{"formula": "the reaction SiClOCH3* → SiOCH3* + Cl* on Si-terminated HfSi(210) (axes b < c < a)", "xc": "rev-vdW-DF2", "r(Si···Cl) of the scissile bond in the transition structure [Å]": 2.68, "absolute value of the transition-state imaginary frequency, frozen slab [cm⁻¹]": 71, "q_Bader(ads) at the TS [e]": -0.80, "zero-point energy contribution to the forward activation barrier [eV]": -0.02}
{"formula": "SiH2Cl2(ads) → SiH2Cl(ads) + Cl(ads) on Si-terminated CoSi2(111), PF3-precovered at 1.8 nm⁻²", "case": "supercell area of 1.12 nm²", "xc": "rev-vdW-DF2", "r(Si···Cl) of the scissile bond in the transition structure [Å]": 2.35, "absolute value of the transition-state imaginary frequency, frozen slab [cm⁻¹]": 116, "q_Bader(ads) at the TS [e]": -0.29, "zero-point energy contribution to the forward activation barrier [eV]": -0.04}